1. ScBiSb₂Te₆, Ge on the Sb site (Ge_Sb) (site 1 of 2) in a sheet, on 1 of 4 sublattice sites: WC (remark: doubtful) workfunction 4.94 eV
2. NiSi, thin (001)-oriented layer, approx. thickness 8 Å, Pt instead of the outermost Ni: DFT-PBE workfunction 4.69 eV
3. hcp Cd [P63/mmc], (10-10) surface, 15.2 Å film: DFT-PBE workfunction 3.98 eV; vs lab value: Cd (hexagonal close packed, P63/mmc): work function = 4.22 eV
4. CrB-type CaSi [Cmcm], (100) surface, 11.2 Å film: DFT-PBEsol workfunction 3.54 eV
5. (110) TiCoCuAl surface [P4mm, #99], 5.9 Å thick: RPBE workfunction 3.75 eV
6. (001) Mo surface, 9.4 Å thick: DFT-PBEsol workfunction 3.98 eV; vs lab value: work function = 4.53 eV (bcc, single crystal, (001) face)
7. (111) bcc K surface, 16.6 Å thick: DFT-PBEsol workfunction 2.23 eV; vs lab value: K (bcc, Im-3m): work function = 2.3 eV (polycrystal, photoelectric)
8. InGaSb2 [Cm], (010) surface, 8.7 Å film: DFT-PBEsol workfunction 4.34 eV
9. AuBi₂, thin (111)-oriented layer, approx. thickness 8 Å, Sn instead of the outermost Bi: RPBE (remark: doubtful) workfunction 3.71 eV
10. NiAs-type MoN [P63/mmc], (10-10) surface, 5.0 Å film: DFT-PBEsol workfunction 5.06 eV; vs lab value: MoN (phase not stated): work function = 5.33 eV (capacitor top electrode material)
11. (0001) Pt₂Si₃ surface [P6₃/mmc, #194], 6.1 Å thick: DFT-PBE workfunction 4.21 eV
12. Janus PtSSe [P3m1], sheet, 5 layers: DFT (LDA) workfunction 4.40 eV
13. Si₂C₃, thin (001)-oriented layer, approx. thickness 8 Å, Ge instead of the outermost Si: DFT-PBE workfunction 4.81 eV
14. W [Im-3m], (110) surface, 13.4 Å film: RPBE workfunction 4.70 eV; vs lab value: work function = 5.3 eV (single crystal, (110) face, Richardson work function, from slope of Richardson plot, thermionic emission)
15. CoNiSi₂, thin (010)-oriented layer, approximately 12 Å thick, indexed in the ordered unit cell, with Ru on the outermost Co sites: DFT-PBE workfunction 4.25 eV
16. (112̄0) TiNbC₂ surface [R3̄m, #166], 4.6 Å thick: DFT (r2SCAN) workfunction 3.87 eV